Ti6Na2O13 [C2/m] / r2SCAN / vibrational free energy F_vib at T = 50 K 68 meV atom⁻¹ / vibrational free energy F_vib at T = 100 K 67 meV atom⁻¹ / vibrational free energy F_vib at T = 200 K 58 meV atom⁻¹ / vibrational free energy F_vib at T = 298 K 42 meV atom⁻¹ / vibrational free energy F_vib at T = 600 K -44 meV atom⁻¹ / vibrational free energy F_vib at T = 1000 K -212 meV atom⁻¹
Ca2Sr2Sb2O [I4/mmm] / r2SCAN+rVV10 / vibrational free energy F_vib at T = 50 K 29 meV atom⁻¹ / vibrational free energy F_vib at T = 100 K 24 meV atom⁻¹ / vibrational free energy F_vib at T = 200 K 3 meV atom⁻¹ / vibrational free energy F_vib at T = 298 K -29 meV atom⁻¹ / vibrational free energy F_vib at T = 600 K -170 meV atom⁻¹ / vibrational free energy F_vib at T = 1000 K -417 meV atom⁻¹